Computed values

formula  space group  case  functional  remark  result  measured
Nb₃V₂CN₄  Amm2  -  r²SCAN+rVV10  doubtful  N(E) within ~0.4 eV of E_F 0.352 states/eV per atom  -
Pb₈SnSiGe₂  I4/mmm  -  PBE  -  V/N 32.1 Å^3/atom  -
Th3Al2  P4/mbm  Y substituting for Th (14-fold site), 1 in 18  r²SCAN+SOC  doubtful: the cells may differ in a second way, such as a distortion that only some of them made, so their differences needn't come from the stated change  N(E) within ~0.4 eV of E_F 1.107 states/eV per atom  -
LuScSi2O7  C2  neutral O vacancy (site 4 of 4), 33-atom cell  PBEsol  -  mean outward NN displacement Δr around the defect -0.211 angstrom; maximum host-atom displacement Δr_max 0.214 angstrom  -
Ge2SSe3  C2  P substituting for Se (site 1 of 2), under +2% of biaxial strain in the (100) plane ({001} on the underlying tetragonal axes), 1 in 18  PBE  -  ΔE_sub 1.53 eV  -
AgCuAl2  P4mm  (110) surface, 4.0 Å film  PET-OMat-S (machine-learned potential)  -  surface energy 1.01 J m-2  -
(112̄0)-oriented CoCuAl₃ surface  P3m1  slab thickness = 6.1 Å  PBEsol  -  avg. NN distance r_NN 2.407 angstrom; separation of the film's two opposite outermost atomic planes 4.238 angstrom; smallest interatomic separation 2.326 angstrom  -
matlockite-type BaFI  P4/nmm  (100) surface, 6.9 Å film  PBEsol  -  IP 4.83 eV  -
(112̄0)-oriented ordered Ca₀.₅Ba₀.₅S surface  R3̄m  slab thickness = 4.2 Å  HSE06@PBE  -  IP 5.12 eV  -
(010)-oriented orthorhombic platinum monosilicide surface  -  slab thickness = 3.6 Å  r2SCAN  -  N(E) within ~0.4 eV of E_F 0.530 states/eV per atom  -
Sc₃AlO₆  R3  -  HSE06  -  theoretical energy gap 6.20 eV  -
fcc ruthenium metal  -  point defect V_Ru⁰, pure-element reservoirs, 27-atom supercell  PET-OMAD-S (machine-learned potential)  -  ΔE_f 2.72 eV  -
CCOC (Ca₂CuO₂Cl₂)  I4/mmm  (100) facet, slab thickness = 3.8 Å  PBE  -  N(E) within ~0.2 eV of E_F 0.189 states/eV per atom  -
scandium monosulphide (ScS)  -  (110) film, ≈11 Å thick, Sc → La substitution at the outermost Sc sites  PBEsol  -  N(E) within ~0.2 eV of E_F 0.571 states/eV per atom  -
gallium(III) phosphide (GaP)  -  (110) facet, slab thickness = 13.5 Å  HSE06@PBE  -  theoretical minimum direct energy gap 2.420 eV  bulk GaP (zincblende, F-43m): smallest direct gap 2.78 eV (300 K, at zone centre)
Sn2S3Se  Pmc21  sheet, 1 layer  revPBE+D3(BJ)  doubtful  EA 5.34 eV  -